monoclinic Cs3U2O6(PO4) in C2/c | r²SCAN | electron mass (along a) 21 m_e
monoclinic Li2SmSbSe4 in P2/m | r²SCAN | electron mass (along b) 0.19 m_e | electron mass (at 7° from c) 0.44 m_e | electron mass (at 7° from the normal to the bc plane) 0.82 m_e
orthorhombic BSe in Fmm2 | r2SCAN+rVV10 | electron mass (along a) 0.27 m_e | electron mass (along c) 0.37 m_e | electron mass (along b) 0.67 m_e
alpha-K2CO3 | r²SCAN | electron mass (in the ab plane) 0.69 m_e | electron mass (along c) 0.49 m_e